First-principles data

An O atom (bonded to 1 In, 1 Ga and 2 Zn; to 1 In, 1 Ga and 1 Zn without the defect; 3.87 Å from the defect) at an O vacancy (charge +2; the missing O was bonded to 2 Ga and 2 Zn; nearest metals Ga at 2.1 Å, Zn at 2.2 Å, Zn at 2.3 Å, Ga at 2.3 Å and In at 3.4 Å) in amorphous InGaZnO4 (cooled at 3 K/ps) was studied in r2SCAN (remark: not checked against measurements; a learned potential made the glass; without the cell's charged background, about 0.2 eV higher per unit of positive charge; with the core hole its sign may differ), where its initial-state O 1s binding energy relative to the average for oxygen in the defect-free film equals 0.51 eV and its initial-state chemical shift of the O 1s XPS binding energy from the same atom's defect-free value equals 0.93 eV.